Computed values

Task: estimate the DFT (LDA) result for AgTi2 (space group I4/mmm).
Answer: average DOS within approximately ±0.2 eV of the Fermi level 0.750 states/eV per atom and ⟨v_F⟩ 3.207 10⁵ m/s

Q: What does TM give for MnP4Ru (space group P2/m)?
A: The average DOS within approximately ±0.2 eV of the Fermi level is 0.299 states/eV per atom, the DOS spin polarization near E_F is -99.29 % and the largest local spin magnetic moment μ_spin is 1.088 Bohr magnetons.

Task: estimate the HSEsol+SOC result for BaLu2O3 (space group P-3m1).
Answer: average DOS within approximately ±0.2 eV of the Fermi level 0.193 states/eV per atom, polycrystalline shear modulus in the Voigt-Reuss-Hill approximation 66.42 GPa, Hill-averaged Young's modulus 153.5 GPa, elastic modulus C11 147.2 GPa, elastic modulus C12 10.86 GPa and elastic modulus C13 48.51 GPa

Task: estimate the rVV10 result for HfSeTe (space group C2/m) (at 6 GPa).
Answer: average DOS within approximately ±0.2 eV of the Fermi level 0.192 states/eV per atom

Q: What does DFT-HSE06 give for AuV (space group Cmmm)?
A: The average DOS within approximately ±0.2 eV of the Fermi level is 0.740 states/eV per atom and the ⟨v_F⟩ is 3.432 10⁵ m/s.

Q: What does DFT (LDA) give for TaHfW3 (space group I4mm)?
A: The average DOS within approximately ±0.2 eV of the Fermi level is 0.783 states/eV per atom.

Q: What does optB86b-vdW give for Al2CuRu (space group R3m) (on the lattice of AgCuAl2)?
A: The average DOS within approximately ±0.2 eV of the Fermi level is 0.525 states/eV per atom.

Task: estimate the r2SCAN+SOC result for Ru3Ti2 (space group I4/mmm).
Answer: average DOS within approximately ±0.2 eV of the Fermi level 0.703 states/eV per atom

Q: What does rev-vdW-DF2 give for In4SSeTe4 (space group Pm)?
A: The average DOS within approximately ±0.2 eV of the Fermi level is 0.192 states/eV per atom.

Task: estimate the DFT-PBEsol result for CaPdRuGe2 (space group I-4m2).
Answer: average DOS within approximately ±0.2 eV of the Fermi level 0.352 states/eV per atom, polycrystalline shear modulus in the Voigt-Reuss-Hill approximation 59.10 GPa, Hill-averaged Young's modulus 150.9 GPa, elastic modulus C11 188.8 GPa, elastic modulus C12 85.41 GPa and elastic modulus C13 73.90 GPa

Q: What does mBEEF give for WAlO4 (space group Cmmm) (+3.6% biaxial strain in the (010) plane, other dimensions held)?
A: The average DOS within approximately ±0.2 eV of the Fermi level is 0.187 states/eV per atom, the energy relative to the unstrained structure is 48.38 meV/atom and the ⟨σ_∥⟩ (tension positive) is 20.45 GPa.

Q: What does r2SCAN+rVV10 give for Cr6N2PdPt (space group Fm-3m)?
A: The average DOS within approximately ±0.2 eV of the Fermi level is 1.294 states/eV per atom.

Task: estimate the DFT-PBEsol result for NbRu4Ti2W (space group P4/mmm).
Answer: average DOS within approximately ±0.2 eV of the Fermi level 1.332 states/eV per atom

Task: estimate the LDA (VWN) result for PtAlO2 (space group R-3m).
Answer: average DOS within approximately ±0.2 eV of the Fermi level 0.145 states/eV per atom

Task: estimate the DFT (LDA) result for BeCdPb2Bi4 (space group I-4).
Answer: average DOS within approximately ±0.2 eV of the Fermi level 0.251 states/eV per atom

Task: estimate the DFT-HSE06 result for Ca3AlO (space group Pm-3m) (-1% uniaxial strain along [110]).
Answer: average DOS within approximately ±0.2 eV of the Fermi level 0.506 states/eV per atom

Q: What does DFT-r2SCAN give for La6As3P (space group Cm) (+0.5% uniaxial strain along [100])?
A: The average DOS within approximately ±0.2 eV of the Fermi level is 0.738 states/eV per atom.

Task: estimate the DFT-PBEsol result for ZrNb3C2N2 (space group P3m1).
Answer: average DOS within approximately ±0.2 eV of the Fermi level 0.617 states/eV per atom, polycrystalline shear modulus in the Voigt-Reuss-Hill approximation 126.0 GPa, Hill-averaged Young's modulus 328.9 GPa, elastic modulus C11 496.0 GPa, elastic modulus C12 182.8 GPa and elastic modulus C13 113.2 GPa

Task: estimate the DFT-r2SCAN result for RuZr3 (space group Immm).
Answer: average DOS within approximately ±0.2 eV of the Fermi level 0.923 states/eV per atom and ⟨v_F⟩ 3.393 10⁵ m/s

Q: What does DFT-r2SCAN give for C2HfTa (space group P4/mmm)?
A: The average DOS within approximately ±0.2 eV of the Fermi level is 0.246 states/eV per atom and the ⟨v_F⟩ is 8.646 10⁵ m/s.

Task: estimate the DFT-r2SCAN result for GeMo3PtSi3 (space group P4mm) (on the lattice of Ru3PtGeSi3).
Answer: average DOS within approximately ±0.2 eV of the Fermi level 0.668 states/eV per atom

Task: estimate the DFT-r2SCAN result for AgMg2Pt (space group P4/mmm).
Answer: average DOS within approximately ±0.2 eV of the Fermi level 0.337 states/eV per atom, ⟨v_F⟩ 8.151 10⁵ m/s, direction-averaged ω_p 7.404 eV, ħω_p,ab 7.092 eV, ħω_p,c 7.991 eV and direction-averaged resistivity scaling figure of merit (ρ_0λ) 9.662 10⁻¹⁶ Ω m²

Q: What does LAK give for AgCuZr2 (space group P4mm)?
A: The average DOS within approximately ±0.2 eV of the Fermi level is 0.572 states/eV per atom and the ⟨v_F⟩ is 4.602 10⁵ m/s.

Q: What does DFT-PBEsol give for Ni6TaV (space group Cmmm) (+1% uniaxial strain along [100])?
A: The average DOS within approximately ±0.2 eV of the Fermi level is 0.557 states/eV per atom, the energy relative to the unstrained structure is 1.070 meV/atom and the uniaxial stress σ (positive in tension) is 3.071 GPa.